compound & space group & case & functional & remark & workfunction [eV] \\
\hline
ZnIn2S4 & - & sheet & BLYP & doubtful & 6.3 \\
TaMo₄S₁₀ & #8 & ultrathin sheet, 2 layers & rVV10 & - & 5.9 \\